First-principles data

r2SCAN predicts that Mn at the Σ19 (116)[11̄0] STGB in bcc Mo (one segregated atom for every 0.61 nm² of boundary) (remark: not checked against measurements) has a free-surface segregation energy from a substitutional site in bulk Mo (negative if bound) (solute left where the cleavage finds it) of -1.16 eV.